| compound | case | theory | isotropic ¹⁴N hyperfine coupling a [MHz] | axial ¹⁴N hyperfine coupling b (A∥ = a + 2b) [MHz] | quadrupole coupling eQVzz/h of ¹⁴N [MHz] | net spin on the atom (in its Voronoi cell) [electrons] |
|---|---|---|---|---|---|---|
| wurtzite aluminium nitride | Ca-Zr pair (CaAl–ZrAl), charge +1, spin 1/2, about C1 symmetry, nucleus: N with 4 Al at 1.85 to 1.90 Å, 2.76 Å from the atom with the most spin | PBEsol on HSE06 geometries | 2.40 | 4.28 | -0.10 | 0.080 |